inward diffusive transport of N at the mixed Ni–Si termination of NiSi(010), lattice setting b < a < c, most weakly held atom of the N overlayer at 10.4 × 10¹⁴ atoms/cm² (6 per cell), the remaining atoms left on the surface, initial state the most stable surface site, final state the most stable site at depth ≤ 2.15 Å by r2SCAN+rVV10 + harmonic transition-state theory on rescaled rev-vdW-DF2 geometries and vibrations (remark: not checked against measurements; a lower route may have been missed; the saddle leads to a state with a displaced host atom) → log₁₀(k/s⁻¹) at 200 °C -5.2, log₁₀(k/s⁻¹) at 300 °C -2.0, log₁₀(k/s⁻¹) at 400 °C 0.2
out-diffusion of C toward the ferromagnetic Co(0001) surface, from the preferred subsurface site in the top 2.15 Å to the preferred adsorption site, at 2.1 C atoms per nm² by RPBE + harmonic transition-state theory on rescaled rev-vdW-DF2 geometries and vibrations (remark: the same calculation in rev-vdW-DF2 missed its lab check) → log₁₀(k/s⁻¹) at 200 °C 2.8, log₁₀(k/s⁻¹) at 300 °C 4.6, log₁₀(k/s⁻¹) at 400 °C 5.9
S diffusion into the Si-terminated C49-TiSi$_2$(021) surface, axes a < c < b, 1.2 S atoms/nm², from its most stable site up to 2.37 Å deep to that 2.37 to 4.73 Å deep by r2SCAN+rVV10 + harmonic transition-state theory on rescaled rev-vdW-DF2 geometries and vibrations (remark: not checked against measurements; the real surface would probably be partly covered by its own adatoms; a host atom moved far off its site; metastable, as a structure with a displaced host atom lies over 1 eV lower) → log₁₀(k/s⁻¹) at 200 °C -20.8, log₁₀(k/s⁻¹) at 300 °C -15.0, log₁₀(k/s⁻¹) at 400 °C -10.9
outward migration of atomic fluorine at the silicon-terminated (021) surface of ZrSi$_2$, axes c < a < b, 9.8×10¹⁴ F atoms/cm² adlayer (6 per cell), weakest-bound atom, others on the surface, most stable site 2.58–5.16 Å deep → most stable site ≤ 2.58 Å deep by RPBE + harmonic transition-state theory on rescaled rev-vdW-DF2 geometries and vibrations (remark: not checked against measurements; a lower minimum on the inner side makes the barrier from there higher; the saddle leads to a state with another adatom moved) → log₁₀(k/s⁻¹) at 200 °C 6.5, log₁₀(k/s⁻¹) at 300 °C 7.6, log₁₀(k/s⁻¹) at 400 °C 8.4
subsurface N migration toward the (10$\bar{1}$1) surface of Ru, least strongly bound atom of the N adlayer (4.5 nm⁻², 3 per cell), from its lowest-energy site within 2.15 Å below the surface to its lowest-energy adsorption site, other adatoms remaining on the surface by BEEF-vdW + harmonic transition-state theory on rescaled rev-vdW-DF2 geometries and vibrations (remark: not checked against measurements; almost no barrier, so only a formal rate) → log₁₀(k/s⁻¹) at 200 °C 13.0, log₁₀(k/s⁻¹) at 300 °C 13.0, log₁₀(k/s⁻¹) at 400 °C 12.9
inward migration of atomic hydrogen at the (100) surface of rhodium, deeper penetration, 0–2.15 Å → 2.15–4.3 Å, of the weakest-bound H from a 10.4 nm⁻² layer (6 per cell), most stable site to most stable site, other adatoms kept on the surface, no tunneling correction by BEEF-vdW + harmonic transition-state theory on rescaled rev-vdW-DF2 geometries and vibrations (remark: not checked against measurements; the saddle leads to a state with another adatom moved) → log₁₀(k/s⁻¹) at 200 °C 8.5, log₁₀(k/s⁻¹) at 300 °C 9.3, log₁₀(k/s⁻¹) at 400 °C 9.8
inward diffusion of C at the Ti(0001) surface, 1.9 C atoms/nm², from its most stable site up to 2.15 Å deep to that 2.15 to 4.3 Å deep by r2SCAN+rVV10 + harmonic transition-state theory on rescaled rev-vdW-DF2 geometries and vibrations (remark: the same calculation in rev-vdW-DF2 missed its lab check; magnetic, but relaxed without spin; a whole plane shifted sideways, so it may depend on the slab's size) → log₁₀(k/s⁻¹) at 200 °C -2.1, log₁₀(k/s⁻¹) at 300 °C 0.6, log₁₀(k/s⁻¹) at 400 °C 2.4
a-Na$_2$Si$_2$O$_5$, reaction Na-O + H2 → Na-H + H-O of one molecule with one Na-O bond, one representative site: d(Na–O) = 2.24 Å, attacked Na neighbors 5 O, leaving O neighbors 1 Si + 3 Na, ∠Na–O–X = 86°, 116°, 120° from this bond by transition-state theory on r2SCAN+rVV10 (remark: not checked against measurements; a learned potential made the glass; other bonds change too; may be several orders of magnitude too high; the search is unsure in glasses with a metal; rough, as the saddle's unstable mode wasn't resolved; the attacked bond doesn't fully break; no tunnelling or back reaction) → decadic logarithm of the rate coefficient in s⁻¹ for a molecule in the site neighbouring the bond at 25 °C -0.9
diffusion of N toward the bulk at the stepped Mo(321) surface, 6 N adatoms per cell (10.8 per nm²), the least tightly bound one going from its lowest-energy absorbed state up to 2.15 Å deep to the lowest-energy one 2.15–4.3 Å deep, the rest staying on the surface by r2SCAN+rVV10 + harmonic transition-state theory on rescaled rev-vdW-DF2 geometries and vibrations (remark: not checked against measurements; metastable, as a structure with another adatom moved lies lower; a whole plane shifted sideways, so it may depend on the slab's size) → log₁₀(k/s⁻¹) at 200 °C -7.4, log₁₀(k/s⁻¹) at 300 °C -3.8, log₁₀(k/s⁻¹) at 400 °C -1.3
a-GeSe, reaction Ge-Ge + H2 → Ge-H + H-Ge of one molecule with one Ge-Ge bond, cleaving one typical 2.72 Å bond, attacked Ge center with 2 Se and 1 Ge ligands, leaving Ge with 2 Se and 2 Ge, angles to the bond at the leaving atom 114°, 115° and 127° by transition-state theory on r2SCAN+rVV10 (remark: not checked against measurements; a learned potential made the glass; may be several orders of magnitude too high; no tunnelling or back reaction) → decadic logarithm of the rate coefficient in s⁻¹ for a molecule in the site neighbouring the bond at 25 °C -6.4, common logarithm of the rate per bond in s⁻¹ at sorption equilibrium with 1 bar of gas at 25 °C -12.9
non-crystalline SiC hydrogenated to 42 at.% H (cell formula Si$_{40}$C$_{44}$H$_{60}$), reaction Si-CH3 + H2S → Si-SH + CH4 of one molecule with one Si-CH3 bond, one representative site: d(Si–C) = 1.88 Å, attacked Si neighbors 4 C, leaving C neighbors 3 H + 1 Si, ∠Si–C–X = 106°, 108°, 120° from this bond by transition-state theory on r2SCAN+rVV10 (remark: not checked against measurements; the glass is a bond-switching model; may be several orders of magnitude too high; no tunnelling or back reaction) → decadic logarithm of the rate coefficient in s⁻¹ for a molecule in the site neighbouring the bond at 25 °C -15.1, common logarithm of the rate per bond in s⁻¹ at sorption equilibrium with 1 bar of gas at 25 °C -32.9
outward migration of atomic boron at the silicon-terminated (011) surface of PtSi, axes b < a < c, 1.3 B atoms/nm², from its most stable site 2.37 to 4.73 Å deep to that up to 2.37 Å deep by RPBE + harmonic transition-state theory on rescaled rev-vdW-DF2 geometries and vibrations (remark: not checked against measurements; a host atom moved far off its site) → log₁₀(k/s⁻¹) at 200 °C 2.8, log₁₀(k/s⁻¹) at 300 °C 4.6, log₁₀(k/s⁻¹) at 400 °C 5.9
inward migration of atomic hydrogen at the (100) surface of copper, deeper penetration, 0–2.15 Å → 2.15–4.3 Å, of the weakest-bound H from a 15.4 nm⁻² layer (9 per cell), most stable site to most stable site, other adatoms kept on the surface, no tunneling correction by rev-vdW-DF2 + harmonic transition-state theory (remark: not checked against measurements; a host atom moved far off its site; metastable, as a structure with another adatom moved lies lower; the saddle leads to a state with another adatom moved) → log₁₀(k/s⁻¹) at 200 °C 5.7, log₁₀(k/s⁻¹) at 300 °C 6.9, log₁₀(k/s⁻¹) at 400 °C 7.8
inward hopping of F at the Si termination of tetragonal WSi$_2$(112), 4 F adatoms per cell (4.8 per nm²), the least tightly bound one going from its lowest-energy absorbed state up to 2.15 Å deep to the lowest-energy one 2.15–4.3 Å deep, the rest staying on the surface by rev-vdW-DF2 + harmonic transition-state theory (remark: not checked against measurements; a host atom moved far off its site) → log₁₀(k/s⁻¹) at 200 °C -18.3, log₁₀(k/s⁻¹) at 300 °C -12.9, log₁₀(k/s⁻¹) at 400 °C -9.0
inward diffusion of C at the ferromagnetic Ni(111) surface, 2.1 C atoms/nm², from its most stable site up to 2.15 Å deep to that 2.15 to 4.3 Å deep by r2SCAN+rVV10 + harmonic transition-state theory on rescaled rev-vdW-DF2 geometries and vibrations (remark: the same calculation in rev-vdW-DF2 missed its lab check) → log₁₀(k/s⁻¹) at 200 °C -11.1, log₁₀(k/s⁻¹) at 300 °C -6.9, log₁₀(k/s⁻¹) at 400 °C -3.9
inward diffusive transport of F at the mixed Si–Ti termination of Ti$_5$Si$_3$(0001), 2 F adatoms per cell (4.2 per nm²), the least tightly bound one going from its lowest-energy absorbed state up to 2.15 Å deep to the lowest-energy one 2.15–4.3 Å deep, the rest staying on the surface by rev-vdW-DF2 + harmonic transition-state theory (remark: not checked against measurements; run without spin, though it may be magnetic) → log₁₀(k/s⁻¹) at 200 °C -4.1, log₁₀(k/s⁻¹) at 300 °C -1.2, log₁₀(k/s⁻¹) at 400 °C 0.8
inward diffusion of C at the Al-terminated γ-TiAl(110) surface, indices of the four-atom cell, 1.5 C atoms/nm², from its most stable site on the surface to that up to 2.15 Å deep by r2SCAN+rVV10 + harmonic transition-state theory on rescaled rev-vdW-DF2 geometries and vibrations (remark: not checked against measurements; the slab may have a lower magnetic state) → log₁₀(k/s⁻¹) at 200 °C -2.7, log₁₀(k/s⁻¹) at 300 °C 0.1, log₁₀(k/s⁻¹) at 400 °C 2.0
out-diffusion of H at the ε-TaN(10$\bar{1}$1) surface terminated by N, H coverage 1.2 nm⁻², lowest-energy subsurface site (depth ≤ 2.15 Å) → lowest-energy adsorption site, no tunneling correction by r2SCAN+rVV10 + harmonic transition-state theory on rescaled rev-vdW-DF2 geometries and vibrations (remark: not checked against measurements) → log₁₀(k/s⁻¹) at 200 °C 12.8, log₁₀(k/s⁻¹) at 300 °C 12.9, log₁₀(k/s⁻¹) at 400 °C 13.0
inward diffusive transport of F at the mixed Co–Si termination of CoSi$_2$(110), F coverage 4.9 nm⁻² (4 per cell), least strongly bound atom, lowest-energy adsorption site → lowest-energy subsurface site (depth ≤ 2.15 Å), others stay on the surface by r2SCAN+rVV10 + harmonic transition-state theory on rescaled rev-vdW-DF2 geometries and vibrations (remark: not checked against measurements) → log₁₀(k/s⁻¹) at 200 °C -33.5, log₁₀(k/s⁻¹) at 300 °C -25.5, log₁₀(k/s⁻¹) at 400 °C -19.8
outward migration of atomic fluorine at the scandium-terminated (010) surface of ScSi, lattice axes ordered c < a < b, 1.7 F/nm², outward from the preferred site in the top 2.15 Å to the preferred surface site by rev-vdW-DF2 + harmonic transition-state theory (remark: not checked against measurements; run without spin, though it may be magnetic; metastable, as a structure with a displaced host atom lies lower; a lower minimum on the inner side makes the barrier from there higher; the saddle leads to a state with a displaced host atom) → log₁₀(k/s⁻¹) at 200 °C 10.5, log₁₀(k/s⁻¹) at 300 °C 10.9, log₁₀(k/s⁻¹) at 400 °C 11.2
inward hopping of B at the Si termination of NiSi$_2$(111), 2.0 B/nm², most stable site at depth ≤ 2.58 Å → most stable site at 2.58–5.16 Å depth by BEEF-vdW + harmonic transition-state theory on rescaled rev-vdW-DF2 geometries and vibrations (remark: not checked against measurements; a host atom moved far off its site; metastable, as a structure with a displaced host atom lies lower; a lower minimum on the outer side makes the barrier from there higher; the saddle leads to a state with a displaced host atom) → log₁₀(k/s⁻¹) at 200 °C 4.2, log₁₀(k/s⁻¹) at 300 °C 5.7, log₁₀(k/s⁻¹) at 400 °C 6.8